We ran PBE on SnSi7 (Pmm2) and found that its theoretical widest gap near the Fermi level is 0.300 eV and its theoretical gap between filled and empty levels is 0.300 eV.

We ran r²SCAN on a slab model of the (010) surface of HfZrSi₂ (~11 Å thick, indexed on the ordered crystal's axes) and found that its work function is 3.90 eV.

When neutral antisite copper on the indium sublattice (CuIn) in Cu₂InAlO₄ (P3̄m1, trigonal) (32-atom simulation cell, with respect to the elemental phases) is calculated with PET-OMat-S (machine-learned potential), the defect formation energy is 2.00 eV.

We ran PBE on PbSn₄SeTe₄ (I4mm, tetragonal) and found that its lowest optical phonon at the zone centre (negative if imaginary) is -68.55 cm⁻¹.

We ran PBE+D3(BJ) on an arsenic-on-tellurium substitution (AsTe) in WSeTe (P6₃mc, hexagonal) (1 out of 8) and found that its substitution energy is 0.60 eV.

When a neutral arsenic monovacancy (VAs) (site 3 of 3) in a sheet of Si₂AsP (36-atom supercell) is calculated with PBE (remark: doubtful), the work function is 4.97 eV.

When a tantalum-on-tungsten substitution (TaW) (next to 4 Mo and 4 W) in W₃Mo₄ (R3m, rhombohedral) (1 out of 12) is calculated with rVV10 (remark: doubtful: it includes the strain energy of another functional's geometry), the substitution energy is -0.46 eV.

When CsRbSnBr₆ (F4̄3m, cubic) is calculated with TPSS (remark: doubtful: it includes the strain energy of another functional's geometry), the energy of formation is -1.36 eV per atom.